DFT results

At the r2SCAN level, Ca2Ge2F (C2/m, #12) shows a density of 3.84 g/cm³, a cohesive energy of 4.24 eV/atom and a states at Fermi level of 0.17 per eV per atom.
At the r2SCAN level, Os2NiRe (Cmcm, #63) shows a volume of 13.3 Å³ per atom.